orthorhombic Si$_{2}$N$_{2}$O, interstitial P diffusion, 1+ charge state / RPA+ on r2SCAN's orbitals (remark: this method missed its lab check) / energy barrier to migration along [0 0 1]: 0.98 eV
wurtzite AlN, Hf–vacancy pair moving on the Al sublattice, 2- charge state / r²SCAN (remark: this method missed its lab check) / 3D migration barrier: 2.92 eV
fluorite-type CaF$_{2}$, In–vacancy pair moving on the Ca sublattice, 1- charge state / HSE / 3D migration barrier: 2.28 eV / highest saddle-point energy for solute jumps: 2.28 eV
zincblende InP, interstitial C diffusion, 2+ charge state / HSE / 3D migration barrier: 1.33 eV